compound & symmetry & functional & orbital moment per Gd atom (M ∥ c) [μ_B] & gadolinium orbital moment m$_{orb}$ for S ∥ a [μ_B] \\
\hline
RbK2GdV2O8 & P-3m1 & r2SCAN with spin–orbit coupling & 0.016 & 0.016 \\